| Crystal | System | Method | Remark | Result |
|---|---|---|---|---|
| Nb diffusion along the Σ7 (21-30)[0001] symmetric tilt grain boundary in hcp Ru | - | PBEsol | the same calculation in r2SCAN missed its lab check | segregation energy from its most stable site in bulk Ru (negative if bound) -1.23 eV |
| hydroxylated bixbyite Y2O3(111) slab carrying 3.1 bridge-bonded OH per nm² | band of the O-H stretch of OH bonded to three Y (one mode per cell) at the reacting site before the step O-H* + SiMe3(NMe2) → O-SiMe3* + HNMe2, 1.9 nm² surface cell | rev-vdW-DF2 | such values missed their lab check in r2SCAN+rVV10 | harmonic wavenumber 3685 cm-1 |